DFT results

InLi$_{2}$BS$_{4}$ (space group Fmm2, No. 42) by DFT (r2SCAN) -> energy relative to the ordered I$\bar{4}$ structure 21.57 meV atom⁻¹
CaCu6Ga2 (space group P4/mmm), on the lattice of CaCu6Si2 by PET-OMAD-S (machine-learned potential) -> compression modulus 122 GPa